Computed values

Ca2IrH5 (I4mm, tetragonal); DFT (LDA); electron band mass 0.63 m0
VTi3C2N2 (P4/mmm, tetragonal); DFT-HSE06; computed band-gap energy 0.00 eV
CaMgSn (P63mc, hexagonal); DFT-PBEsol (remark: doubtful); resistivity ρ at 300 K 33.3 μΩ-cm
MoCo3Si4 (R3, rhombohedral); DFT-r2SCAN; computed band-gap energy 0.00 eV
TaNbN2 (Pmm2, orthorhombic); PET-MAD-S 1.6 (machine-learned potential); Hill shear modulus 214.6 GPa; aggregate Young's modulus Y (VRH) 510.8 GPa; Poisson's ratio (Hill) 0.190; aggregate compressional wave velocity VP 6.965 km/s; polycrystalline transverse sound velocity 4.308 km/s; Debye temperature from elastic constants 639.2 K
Li2LaAlO4 (I-42m, tetragonal), +1.6% (110) biaxial strain; r2SCAN+D3(BJ); min. optical phonon freq. at Γ (imag. as negative) 174.6 1/cm; average ε∞ 3.537; directionally averaged long-wavelength refractive index 1.881
MgIr4Zn2Ga (P4/mmm, tetragonal); MACE-MPA-0 (machine-learned potential); volume 14.2 Å³/atom
Rh2Fe3 (I4/mmm); SOGGA; magnetic moment per atom 2.14 μB/atom [measured: Fe0.6Rh0.4 (alloy): saturation moment per atom 2.26 μB (0 K)]
Ba2RuRhGe2 (P-4m2), +1% uniaxial strain along [100], other dimensions held; DFT-PBEsol; electronic density of states near the Fermi level (within about 0.2 eV) 0.593 states/eV per atom; ΔE vs. the undeformed cell 0.943 meV atom⁻¹; σ_uniaxial (tensile > 0) 1.183 GPa
chalcopyrite magnesium silicon arsenide (I-42d, tetragonal); DFT (LDA); formation energy per atom -0.31 eV/atom
InAuO2 (P63/mmc, hexagonal); SCAN; volume 14.7 Å³/atom
HfZrGe2O8 (Cmmm); r2SCAN+SOC; electron band mass 0.39 m0
Ba2CuO2F (R-3m, rhombohedral), +2% biaxial strain parallel to (0001), zero out-of-plane strain; SevenNet-l3i5 (machine-learned potential); ΔE vs. the undeformed cell 5.781 meV atom⁻¹; direction-averaged in-plane stress σip (positive for tension) 1.965 GPa
TiAu4Ag (C2/m); DFT-PBEsol; incompressibility 161 GPa
PtNiSi (F-43m, cubic), fixed PtPdSi cell; MS-PBEl (remark: doubtful); electronic density of states near the Fermi level (within about 0.2 eV) 0.449 states/eV per atom; Fermi-surface average of vF 6.047 10⁵ m/s; maximum spin magnetic moment on a single atom 0.275 μ_B
AgSbSe3 (Cmcm); PET-OMat-S (machine-learned potential) (remark: without LO-TO splitting); ω_max(Γ) 225 1/cm
Zn2SeTe (P4/mmm, tetragonal); vdW-DF2; volume 24.1 Å³/atom
GeSb2Te4 (GST-124) (R3m, rhombohedral); rVV10; volume 33.2 Å³/atom
Ga5N2As3 (I-4m2, tetragonal); B1WC; computed band-gap energy 0.82 eV
NiAs-type scandium monotelluride; SCAN; electronic density of states near the Fermi level (within about 0.2 eV) 0.767 states/eV per atom
V3N2 (R-3c, rhombohedral); MACE-MPA-0 (machine-learned potential); incompressibility 257 GPa
Cu3NbS3Se (R3m); DFT-HSE06; computed band-gap energy 2.50 eV
CaAgSCl (R-3m); DFT (LDA); volume 21.4 Å³/atom
La2Ge2Se (R-3m, rhombohedral); PET-OMAD-S (machine-learned potential); min. optical phonon freq. at Γ (imag. as negative) 80.71 1/cm
H (hydrogen) (I4/mmm, tetragonal), under an applied pressure of 1 GPa; HSE06+D3; mass density 0.198 g/cc [measured: H2 (hexagonal, P63/mmc) at ambient pressure: density 0.089 g/cm³]
Au2PdIn (I-4m2, tetragonal); DFT-HSE06; computed band-gap energy 0.00 eV
TiPtNiAl (F-43m); optB88-vdW; computed band-gap energy 0.00 eV
Zr4Ge2CN (P-3m1, trigonal); DFT-PBEsol; electronic density of states near the Fermi level (within about 0.2 eV) 0.364 states/eV per atom; Hill shear modulus 93.03 GPa; aggregate Young's modulus Y (VRH) 234.4 GPa; C11 263.3 GPa; C12 99.64 GPa; C13 116.3 GPa
Li2YSbTeSe3 (Pm, monoclinic); DFT-r2SCAN; volume 24.9 Å³/atom
CaScTeSe (R3m, rhombohedral), fixed CaYTeSe cell; rev-vdW-DF2; electronic density of states near the Fermi level (within about 0.2 eV) 0.625 states/eV per atom; Fermi-surface average of vF 3.574 10⁵ m/s
CsAlSe3 (Cc, monoclinic), +1.6% biaxial strain parallel to (001), zero out-of-plane strain; PBEsol+SOC; computed minimum direct band gap 1.818 eV
La4S2TeSeH4 (C2/m, monoclinic), -0.75% (010) biaxial strain; SevenNet-0 (machine-learned potential); volume 19.4 Å³/atom